When NbCu₄ (I4/m) is calculated with DFT (r2SCAN), the lowest ω_opt(Γ) (< 0 if imaginary) is 130.5 cm⁻¹. When Zn₆SeTe₅ (P4̄m2) is calculated with DFT (r2SCAN), the lowest ω_opt(Γ) (< 0 if imaginary) is 39.37 cm⁻¹. When InGaSb2 (P3m1) is calculated with hybrid DFT (HSE06), the lowest ω_opt(Γ) (< 0 if imaginary) is 37.46 cm⁻¹. When InGaAl₂P₄ (P4̄2m) (+2.4% uniaxial strain along [001], other dimensions held) is calculated with DFT-PBEsol, the lowest ω_opt(Γ) (< 0 if imaginary) is 79.53 cm⁻¹.